vacuum-separated HfO2 (100) slab containing 8 cation planes and constructed from the tetragonal structure (space group P42/nmc), surface cell repeated 1 by 2, nothing adsorbed, indexed using cell edges of 3.6, 3.6 and 5.2 Å
functional: r²SCAN+rVV10
remark: not checked against measurements; it may have no barrier to the lower form; only metastable
effective coordination number in cation layer 1 (counted from the face with the higher vacuum level): 5.7
effective coordination number in cation layer 2 (counted from the face with the higher vacuum level): 6.3
effective coordination number in cation layer 3 (counted from the face with the higher vacuum level): 7.1
effective coordination number in cation layer 4 (counted from the face with the higher vacuum level): 6.7
effective coordination number in cation layer 5 (counted from the face with the higher vacuum level): 6.9
effective coordination number in cation layer 6 (counted from the face with the higher vacuum level): 6.5

freestanding (111)-oriented ZrO2 thin film 10 cation layers thick, cut from the ferroelectric orthorhombic Pca2_1 phase, polarization along c, 1 F⁻ adsorbed on the positive surface and 1 O replaced by F on the negative surface per 46 Å² cell
functional: r²SCAN+rVV10
remark: not checked against measurements
effective coordination number in cation layer 1 (counted from the polarization's positive face): 5.9
effective coordination number in cation layer 2 (counted from the polarization's positive face): 6.7
effective coordination number in cation layer 3 (counted from the polarization's positive face): 6.8
effective coordination number in cation layer 4 (counted from the polarization's positive face): 6.8
effective coordination number in cation layer 5 (counted from the polarization's positive face): 6.8
effective coordination number in cation layer 6 (counted from the polarization's positive face): 6.8